{"formula": "rutile phase of TiO2", "case": "(111) film strained 25% of the way to the lattice of WO2, space group C2/c", "xc": "PBEsol", "remark": "not checked against measurements", "lowest zone-center optical phonon (24-atom cell, no LO-TO splitting) [cm-1]": 35, "highest zone-center optical phonon (24-atom cell, no LO-TO splitting) [cm-1]": 785}
{"formula": "B27 TiSi", "case": "(111) top surface, current in that plane and perpendicular to [01-1], single crystal with fully diffuse surfaces", "xc": "r²SCAN + a Boltzmann size-effect model", "remark": "not checked against measurements; its bulk resistivity comes from a calculation that missed its lab check", "square-wire resistivity at 295 K (5 nm wide) [μΩ cm]": 83.1, "square-wire resistivity at 295 K (10 nm wide) [μΩ cm]": 51.7, "square-wire resistivity at 295 K (20 nm wide) [μΩ cm]": 35.8}
{"formula": "c-BAs", "case": "Mo substitutional on B (Mo_B), charge -1", "xc": "HSE06", "remark": "from a small supercell, whose images affect the defect strongly", "on-site force constant of Mo (in any direction) [eV/Å²]": 27.1}
{"formula": "CF/Ir(211)", "xc": "rev-vdW-DF2", "shortest bond from adsorbate C to surface Ir [Å]": 2.00, "C-F bond length within the adsorbate [Å]": 1.34}
{"formula": "gaseous SiH3OO", "case": "name: silylperoxyl radical", "xc": "ωB97X-D3(BJ)", "zero-point energy [eV]": 0.843, "lowest harmonic wavenumber [cm-1]": 192, "highest harmonic wavenumber [cm-1]": 2308}
{"formula": "the reaction Al(CH3CH(CH2)CH3)2(acac)* → Al(CH3CH(CH2)CH3)(acac)* + CH3CH(CH2)CH3* on Al-terminated RuAl(100)", "case": "acac: acetylacetonate", "xc": "RPBE//rev-vdW-DF2", "remark": "this method puts whole depositions too far uphill", "reaction energy (each species adsorbed separately) [eV]": -0.22}
{"formula": "bare Mo(110)", "case": "I atom (bonded to 3 Mo of the surface) of reacted HI (split into I (on Mo) and H (on Mo)), coverage 0.89 per nm²", "xc": "r²SCAN ΔSCF on r²SCAN+rVV10 geometries", "remark": "its lab check passed, but had no case like this; other products may be lower", "core-level I 3d5/2 binding energy (from the Fermi level, calibrated to one measured line) [eV]": 620.17}
{"formula": "the reaction BHOC(CF3)(CHC(CF3)(O))* → hfac* + BH* on Rh(111)", "case": "hfac: hexafluoroacetylacetonate", "xc": "harmonic transition-state theory on r²SCAN+rVV10//rev-vdW-DF2", "remark": "the same calculation in rev-vdW-DF2 missed its lab check on barriers; the slab's lower magnetic state isn't used", "log10 of the forward rate constant in s⁻¹ (200 °C)": -1.6, "log10 of the forward rate constant in s⁻¹ (300 °C)": 1.0, "log10 of the forward rate constant in s⁻¹ (400 °C)": 2.9, "log10 of the backward rate constant in s⁻¹ (300 °C, per site at unit coverages)": 6.4}
{"formula": "bare (111)-oriented copper surface", "case": "ordered monolayer of the phosphonic acid C12H24F3O3P (R-PO(OH)2 → RPO3H* + ½ H2, R = 12,12,12-trifluorododecyl), 4.55 molecules per nm², 1 per cell", "xc": "BEEF-vdW on rev-vdW-DF2 geometries", "remark": "this kind of calculation missed its lab check; such changes were mostly too negative", "change in work function on coating [eV]": 0.08}
{"formula": "amorphous Ga2O3", "case": "O atom (neighbours Ga at 1.90 Å (which has 4 O), Ga at 2.00 Å (4 O), Ga at 2.12 Å (4 O), Ga at 2.14 Å (5 O); 2.28 Å from the defect) at an O vacancy (charge 0; the missing O was bonded to 3 Ga; nearest metals Ga at 1.5 Å, Ga at 1.7 Å, Ga at 2.0 Å, Ga at 2.8 Å and Ga at 3.1 Å), 1 eV broadening, energy scale calibrated to ZnO's measured peak", "xc": "r²SCAN with half a core hole", "remark": "not checked against measurements; a learned potential made the glass", "peak cross-section of the O K-edge absorption (1st of 3 peaks) [Mb]": 1.35, "peak cross-section of the O K-edge absorption (2nd of 3 peaks) [Mb]": 1.00, "peak cross-section of the O K-edge absorption (3rd of 3 peaks) [Mb]": 0.70}
{"formula": "clean TiN(100) surface", "case": "reaction Ru(EtCp)2 → C14H17Ru* + H* (by C-H scission, on the surface's metal atoms; Ru(EtCp)2 = bis(ethylcyclopentadienyl)ruthenium) at a full inhibitor layer of N,N-dimethylaniline (bound by PhNMe2 → C8H10N* + ½ H2; 2.2 per nm²), 1.78 nm² cell", "xc": "optB88-vdW//r²SCAN+rVV10", "remark": "not checked against measurements; a higher saddle may lie on the way", "transition-state energy (relative to the separated reactants) [eV]": 2.25, "shift of the transition-state energy by the inhibitor (inhibited less uninhibited surface, each at its best site) [eV]": 2.04}
{"formula": "RuF2(OH) + F⁺ + 2e⁻ channel in the electron ionization of gas-phase RuF3(OH)", "xc": "CCSD(T)//ωB97X-D3(BJ)", "remark": "not checked against measurements; a ground state's spin is unsure", "thermochemical threshold energy at 0 K [eV]": 20.82}
{"formula": "wurtzite GaN with Mg on 16.7% of the cation sites and Si on 16.7% of the cation sites", "case": "stress-free, one quasi-random Ga32Mg8Si8N48 cell", "xc": "r²SCAN", "remark": "not checked against measurements", "static permittivity perpendicular to c (at fixed strain)": 9.54, "static permittivity along c (at fixed strain)": 10.56}
{"formula": "aqueous conversion of [Hf(C6H5O7)(OH)3]²⁻ (distorted octahedral, singlet, ligand bound by 1 alcohol OH and 2 carboxyl O, protonated at coordinated alcohol O) to [Hf(C6H5O7)(OH)3]²⁻ (octahedral, singlet, ligand bound by 1 alcohol O and 2 carboxyl O, protonated at carboxyl O)", "case": "ligand, in any protonation state: citrate", "xc": "ωB97M-V/SMD//B3LYP-D4 with no outer waters", "remark": "not checked against measurements", "standard Gibbs energy change at 25 °C [kJ/mol]": -1.3}
{"formula": "amorphous gallium-zinc oxide (1:2 Ga:Zn)", "case": "Zn atom (bonded to 4 O; 3.42 Å from the defect) at an O vacancy (charge +2; the missing O was bonded to 4 Zn; nearest metals Zn at 2.2 Å, Zn at 2.6 Å, Zn at 3.0 Å, Ga at 3.1 Å and Zn at 3.2 Å)", "xc": "LAK on r²SCAN geometries", "remark": "such values missed their lab check; a learned potential made the glass", "quadrupole coupling C_Q of ⁶⁷Zn [MHz]": 18.2}
{"formula": "gaseous Mo(CO)3(PH3)", "case": "name: tricarbonyl(phosphine)molybdenum", "xc": "ωB97X-D3(BJ)", "largest C-Mo-P angle [degrees]": 175}